GaZnAgS3 (#8), Se_{S} (next to 1 Ag, 1 Ga and 2 Zn), substitution level 1/18; r2SCAN+rVV10 (remark: doubtful: it includes the strain energy of another functional's geometry); substitutional energy 0.43 eV
La3CoSn (Pm-3m), Cu substituting for Co, 1 in 8; HSE06 (remark: doubtful); substitutional energy 0.31 eV
CaPdAu (C2/m), Cd substituting for Au, 1 in 12; r2SCAN; DOS near E_F (about ±0.4 eV) 0.345 states/eV per atom
layered MoLiO2 (#166), neutral Li_{Mo}, 28-atom supercell; r2SCAN+SOC; DOS near E_F (about ±0.4 eV) 0.198 states/eV per atom
AlLuSi (#63), (100) face, film thickness 7.9 Å; HISS+SOC; work function 3.80 eV
AuO (#88), S_{O}, substitution level 1/16; GW (G0W0@r2SCAN); calculated largest energy gap near the Fermi level 1.173 eV; calculated energy gap between occupied and unoccupied states 1.173 eV
MnSe (P4/nmm), Bi substituting for Se, 1 in 16; HSE06 (remark: doubtful); M_tot per cell 0.000 μ_B; max. atomic spin moment m_s 4.349 μ_B
TcCs2Br4I2 (#139), (101) face, film thickness 12.4 Å; r2SCAN; specific surface energy 0.09 J m-2